Computed values

With r²SCAN, we obtain for Ca3Hf2ZrSb6 (space group Cm) a mean nearest-neighbour (NN) distance of zirconium for a coordination number of 6 of 2.949 Å and a mean nearest-neighbour (NN) distance of hafnium for a coordination number of 6 of 2.928 Å.

Calculations on Ca3HfZr2Bi6 (space group C2/m) with r²SCAN yield a mean nearest-neighbour (NN) distance of zirconium for a coordination number of 6 of 3.021 Å and a mean nearest-neighbour (NN) distance of hafnium for a coordination number of 6 of 3.000 Å.

With r2SCAN+rVV10, we obtain for Zr2SnS6 (space group C2/m) a mean nearest-neighbour (NN) distance of zirconium for a coordination number of 6 of 2.571 Å.

Calculations on Zr3S2Se2Te2 (space group #12) with r2SCAN+D3(BJ) yield a mean nearest-neighbour (NN) distance of zirconium for a coordination number of 6 of 2.719 Å.

Calculations on ZrTaSn2S4Se4 (space group #12) with r2SCAN+rVV10 yield a mean nearest-neighbour (NN) distance of zirconium for a coordination number of 6 of 2.681 Å and a mean nearest-neighbour (NN) distance of tantalum for a coordination number of 6 of 2.609 Å.

With r2SCAN+D3(BJ), we obtain for Zr3MoS4Se2Te2 (space group P1) a mean nearest-neighbour (NN) distance of zirconium for a coordination number of 6 of 2.678 Å.

Calculations on Al4ZrSiO10 (space group #38) with r²SCAN yield a mean nearest-neighbour (NN) distance of zirconium for a coordination number of 6 of 2.085 Å.